{"compound": "the gas-phase dissociative electron attachment e⁻ + IrCl3 → IrCl2 + Cl⁻", "method": "ωB97M-V//ωB97X-D3(BJ)", "remark": "not checked against measurements", "thermodynamic energy threshold E_thr at 0 K [eV]": -1.25}
{"compound": "the gas-phase dissociative ionization e⁻ + ZrCpBr3 → ZrCpBr2⁺ + Br + 2 e⁻", "method": "PBE0-D3(BJ)//ωB97X-D3(BJ)", "remark": "not checked against measurements", "thermodynamic energy threshold E_thr at 0 K [eV]": 10.84}
{"compound": "gas-phase EI fragmentation YHCl₂ + e⁻ → [YHCl]⁺ + Cl + 2e⁻", "method": "CCSD(T)//ωB97X-D3(BJ)", "remark": "not checked against measurements", "thermodynamic energy threshold E_thr at 0 K [eV]": 11.80}
{"compound": "gas-phase reaction e + CH₂ClCH₂Cl → CH₂ClCHCl + H⁺ + 2e", "system": "parent molecule: 1,2-dichloroethane", "method": "CCSD(T)//ωB97X-D3(BJ)", "thermodynamic energy threshold E_thr at 0 K [eV]": 17.74}
{"compound": "the gas-phase dissociative ionization e⁻ + InCl(OtBu) → In(OtBu) + Cl⁺ + 2 e⁻", "method": "r2SCAN-D4//ωB97X-D3(BJ)", "remark": "not checked against measurements", "thermodynamic energy threshold E_thr at 0 K [eV]": 15.31}
{"compound": "gas-phase dissociative electron attachment e⁻ + AlMe2(NH2) → AlMe2 + NH2⁻", "method": "CCSD(T)//ωB97X-D3(BJ)", "remark": "not checked against measurements", "thermodynamic energy threshold E_thr at 0 K [eV]": 3.99}
{"compound": "the gas-phase dissociative ionization e⁻ + CuCl(NMe3) → CuCl⁺ + NMe3 + 2 e⁻", "method": "ωB97M-V//ωB97X-D3(BJ)", "remark": "not checked against measurements", "thermodynamic energy threshold E_thr at 0 K [eV]": 11.87}
{"compound": "gas-phase dissociative electron attachment e⁻ + ZrF4(SMe2) → ZrF3(SMe2) + F⁻", "method": "PBE0-D3(BJ)//ωB97X-D3(BJ)", "remark": "not checked against measurements", "thermodynamic energy threshold E_thr at 0 K [eV]": 3.34}
{"compound": "gas-phase EI fragmentation BH₂ + e⁻ → [BH]⁺ + H + 2e⁻", "method": "ωB97M-V//ωB97X-D3(BJ)", "remark": "not checked against measurements", "thermodynamic energy threshold E_thr at 0 K [eV]": 13.20}
{"compound": "dissociative ionization of gaseous B(CF₃)₂ to B(CF₃)⁺ + CF₃ + 2e⁻ by electron impact", "method": "ωB97M-V//ωB97X-D3(BJ)", "remark": "not checked against measurements", "thermodynamic energy threshold E_thr at 0 K [eV]": 13.40}
{"compound": "electron-impact dissociative attachment of SnF₂(OH)₂ gas forming SnF(OH)₂ and F⁻", "method": "ωB97M-V//ωB97X-D3(BJ)", "remark": "not checked against measurements", "thermodynamic energy threshold E_thr at 0 K [eV]": 1.36}
{"compound": "gas-phase dissociative electron attachment e⁻ + SiEt2Cl → SiEtCl⁻ + C2H5", "method": "PBE0-D3(BJ)//ωB97X-D3(BJ)", "remark": "not checked against measurements", "thermodynamic energy threshold E_thr at 0 K [eV]": 1.35}